Computed values

According to HSE06 on r²SCAN geometries, an O atom (bonded to 2 In, 1 Ga and 1 Zn; to 1 In, 1 Ga and 1 Zn without the defect; 3.75 Å from the defect) at interstitial H (charge -1; as a hydroxyl; nearest metals Zn at 2.5 Å, Ga at 2.5 Å, In at 2.6 Å, In at 2.7 Å and Zn at 3.0 Å) in low-density amorphous structure of InGaZnO4 at 5.24 grams per cubic centimetre (remark: such values missed their lab check; a learned potential made the glass; metals trap two of the electrons, and in HSE06 such forms are almost never as stable as charge +1; includes a lasting rearrangement of the glass) has a ¹⁷O quadrupolar coupling constant C_Q of -2.98 MHz.
According to LAK on r²SCAN geometries, an O atom (of a hydroxyl; neighbours Zn at 1.98 Å (which has 5 O), Zn at 2.05 Å (4 O), In at 2.33 Å (6 O); H at 1.002 Å; 1.0 Å from the defect) at interstitial H (charge +1; as a hydroxyl; nearest metals Zn at 2.2 Å, Zn at 2.4 Å, Zn at 2.5 Å, Ga at 2.5 Å and In at 2.7 Å) in amorphous In-Ga-Zn oxide (In:Ga:Zn = 1:1:2) (remark: such values missed their lab check; a learned potential made the glass) has a ¹⁷O quadrupolar coupling constant C_Q of -4.19 MHz and an electric field gradient asymmetry parameter of 0.05.